Computed values

formula  symmetry  system  functional  result  experiment
CaPdAgPb2  I-4m2  -  PET-OMat-S (machine-learned potential)  E_f -0.21 eV per atom  -
SbInSeTe2  R3m  -  r2SCAN+D3(BJ)  hole conductivity effective mass (directional harmonic mean) 0.358 mₑ  -
cubic Mn3Ge  #221  -1.5% uniaxial strain along [001]  r2SCAN  net magnetic moment μ 2.29 Bohr magnetons per atom  unstrained Mn3Ge (D0_22, I4/mmm): saturation moment per atom 0.23 μB (298 K, composition Mn3.4Ge)
cubic Mn2Sc  #227  -  PBEsol+DMFT  largest long-lived d-shell local moment in the paramagnetic state 0.651 μB; largest instantaneous d-shell magnetic moment 2.163 μB; mass enhancement m*/m 1.709  -